{"compound": "Y2Bi", "space_group": "P4/nmm", "method": "r²SCAN+rVV10", "total spin moment (SOC included) [μB per formula unit]": 0.34}
{"compound": "Mg₄Co₇Sb₆", "space_group": "Im3̄m", "method": "DFT (r2SCAN)", "total spin moment (SOC included) [μB per formula unit]": 0.65}
{"compound": "K₂LiPa₃S₈", "space_group": "Cm", "method": "r²SCAN+rVV10", "total spin moment (SOC included) [μB per formula unit]": 1.78}
{"compound": "LaY₂Ir", "space_group": "Pnma", "method": "DFT (r2SCAN)", "total spin moment (SOC included) [μB per formula unit]": 0.36}
{"compound": "Y₄RhBi", "space_group": "P2₁/m", "method": "DFT (r2SCAN)", "total spin moment (SOC included) [μB per formula unit]": 0.33}
{"compound": "Sc₁₂Ni₅Sb", "space_group": "Immm", "method": "DFT (r2SCAN)", "total spin moment (SOC included) [μB per formula unit]": 1.50}
{"compound": "Eu₄Bi₂O", "space_group": "I4/mmm", "method": "r²SCAN+rVV10", "total spin moment (SOC included) [μB per formula unit]": 27.93}
{"compound": "NaAgSbBr₆", "space_group": "P312", "method": "r²SCAN+rVV10", "total spin moment (SOC included) [μB per formula unit]": 0.46}
{"compound": "La₅Rh₂Sn", "space_group": "I4/mcm", "method": "DFT (r2SCAN)", "total spin moment (SOC included) [μB per formula unit]": 0.72}
{"compound": "Ce₄CIBr₄", "space_group": "C2/m", "method": "r²SCAN+U", "total spin moment (SOC included) [μB per formula unit]": 1.59}
{"compound": "KNa₂Pu₂O₇", "space_group": "Cmcm", "method": "DFT (r2SCAN)", "total spin moment (SOC included) [μB per formula unit]": 4.70}
{"compound": "Sr₆Pt₂In", "space_group": "Immm", "method": "DFT (r2SCAN)", "total spin moment (SOC included) [μB per formula unit]": 1.00}